| Compound | Symmetry | Functional | Bulk modulus [GPa] |
|---|---|---|---|
| zirconium monogermanide (ZrGe) | #63 | PBEsol | 135 |
| LiTaPtHg | F-43m | PET-OMat-S (machine-learned potential) | 154 |
| ordered Cd0.75Hg0.25S0.25Se0.75 | #38 | MACE-MPA-0 (machine-learned potential) | 40 |
| La2P | #58 | HSE12s | 40 |
| Sr2SbI | #166 | PET-OMAD-S (machine-learned potential) | 21 |
| PdV2N | #160 | PET-OMAD-S (machine-learned potential) | 216 |
| Hf2ZrC2 | #71 | PET-MAD-S 1.6 (machine-learned potential) | 143 |
| ZrHf5O3 | #157 | HSE06 | 185 |
| Cu2LaBaAs2 | #164 | PET-OMat-S (machine-learned potential) | 63 |
| Cu2YLaO4 | #164 | PBEsol | 118 |
| Hf2CuSn | P4/mmm | HSE12s | 114 |
| Al4N3P | #6 | PET-OMAD-S (machine-learned potential) | 152 |
| HgKNaTe | #216 | PBEsol | 20 |
| ordered MgSnP1.5Sb0.5 | #5 | PBEsol | 53 |
| AgScSrTe3 | #63 | PBEsol | 44 |
| ZnB2GeO6 | #148 | PBEsol | 177 |